Computed values

1. single Al adatom on monolayer WSe2: HSE06+D3(BJ)//r2SCAN+rVV10 (remark: the same calculation in r2SCAN+rVV10 missed its lab check on metal adatoms; D3's coefficients switch near this geometry; the program warned about an electronic state) E_b of the adatom relative to the free atom (negative = bound) -1.151 eV
2. lone Si adatom on the H-terminated diamond(111) surface, one H per top-layer C atom: rev-vdW-DF2 (remark: not checked against measurements) E_b of the adatom relative to the free atom (negative = bound) -0.505 eV
3. Na monomer on Hf(0001): RPBE (remark: the same calculation in r2SCAN+rVV10 missed its lab check on metal adatoms; the slab's magnetism may be an artefact) E_b of the adatom relative to the free atom (negative = bound) -1.768 eV
4. adsorbed W monomer on Ir(111) stretched biaxially by 3%: RPBE (remark: the same calculation in r2SCAN+rVV10 missed its lab check on metal adatoms) E_b of the adatom relative to the free atom (negative = bound) -6.699 eV
5. adsorbed Ag monomer on Cu(100) stretched biaxially by 3%: GGA-PBEsol (remark: the same calculation in r2SCAN+rVV10 missed its lab check on metal adatoms) E_b of the adatom relative to the free atom (negative = bound) -2.809 eV
6. a single W adatom on Ru(0001) with a quarter monolayer of N: RPBE (remark: the same calculation in r2SCAN+rVV10 missed its lab check on metal adatoms; the added element's arrangement is assumed) E_b of the adatom relative to the free atom (negative = bound) -5.687 eV
7. a single Ge adatom on TiN(111), with a full layer of O in the places of the next N: rev-vdW-DF2 (remark: not checked against measurements; an idealized termination) E_b of the adatom relative to the free atom (negative = bound) -3.204 eV
8. Mg monomer on bare TaC(100): rev-vdW-DF2 (remark: the same calculation in r2SCAN+rVV10 missed its lab check on metal adatoms) E_b of the adatom relative to the free atom (negative = bound) -1.004 eV
9. a single Ni adatom on Au(111) under 1.5% of biaxial compression: RPBE (remark: the same calculation in r2SCAN+rVV10 missed its lab check on metal adatoms) E_b of the adatom relative to the free atom (negative = bound) -2.459 eV
10. one palladium atom adsorbed on a 1T-phase ZrS2 monolayer: GGA-PBEsol (remark: the same calculation in r2SCAN+rVV10 missed its lab check on metal adatoms) E_b of the adatom relative to the free atom (negative = bound) -4.313 eV
11. Co monomer on Al(111) with a quarter of the first-layer atoms replaced by Ga: r2SCAN+rVV10 (remark: this method missed its lab check on metal adatoms; the adatom is metastable, as it's lower once it enters or rearranges the surface; functionals disagree on its spin; the added element's arrangement is assumed) E_b of the adatom relative to the free atom (negative = bound) -3.185 eV
12. a single Ag adatom on Rh(111) under 3% of biaxial compression: r2SCAN+rVV10 (remark: this method missed its lab check on metal adatoms; the slab's magnetism may be an artefact) E_b of the adatom relative to the free atom (negative = bound) -2.832 eV
13. one zirconium atom adsorbed on a 1T-phase HfS2 monolayer: r2SCAN+rVV10 (remark: this method missed its lab check on metal adatoms; may depend on the cell and k-mesh) E_b of the adatom relative to the free atom (negative = bound) -4.857 eV
14. Mn monomer on bare TiC(100): r2SCAN+rVV10 (remark: this method missed its lab check on metal adatoms; functionals disagree on its spin) E_b of the adatom relative to the free atom (negative = bound) -1.994 eV
15. single Mo adatom on a coherently strained Ag bilayer on a substrate of Pt(111): GGA-PBEsol (remark: the same calculation in r2SCAN+rVV10 missed its lab check on metal adatoms; the added element's arrangement is assumed) E_b of the adatom relative to the free atom (negative = bound) -2.326 eV
16. O monomer on W(211): RPBE (remark: not checked against measurements) E_b of the adatom relative to the free atom (negative = bound) -7.195 eV
17. Zr monomer on bare AlN(10-10): r2SCAN+rVV10 (remark: this method missed its lab check on metal adatoms) E_b of the adatom relative to the free atom (negative = bound) -4.520 eV
18. Al monomer on Mg(0001): GGA-PBEsol (remark: the same calculation in r2SCAN+rVV10 missed its lab check on metal adatoms) E_b of the adatom relative to the free atom (negative = bound) -2.298 eV
19. single V adatom on 1L h-BN: rev-vdW-DF2 (remark: the same calculation in r2SCAN+rVV10 missed its lab check on metal adatoms) E_b of the adatom relative to the free atom (negative = bound) -0.788 eV
20. a single Zn adatom on bare NiSi(010), in the setting Pnma, whose b is the shortest axis: rev-vdW-DF2 (remark: the same calculation in r2SCAN+rVV10 missed its lab check on metal adatoms; probably depends on the cell's size; the thin slab distorts; the surface is metastable, as it has a lower form) E_b of the adatom relative to the free atom (negative = bound) -1.506 eV
21. one tantalum atom adsorbed on the bare (0001) face of β-phase Si3N4: r2SCAN+rVV10 (remark: this method missed its lab check on metal adatoms; the surface is metastable, as it has a lower form) E_b of the adatom relative to the free atom (negative = bound) -8.739 eV
22. one fluorine atom adsorbed on a 1T-phase SnS2 monolayer: r2SCAN+rVV10 (remark: not checked against measurements) E_b of the adatom relative to the free atom (negative = bound) -1.441 eV
23. Fe monomer on bare ZrN(100): r2SCAN+rVV10 (remark: this method missed its lab check on metal adatoms; the program warned about an electronic state) E_b of the adatom relative to the free atom (negative = bound) -3.105 eV
24. single aluminum atom supported on bare α-Al2O3(0001): GGA-PBEsol (remark: the same calculation in r2SCAN+rVV10 missed its lab check on metal adatoms) E_b of the adatom relative to the free atom (negative = bound) -2.739 eV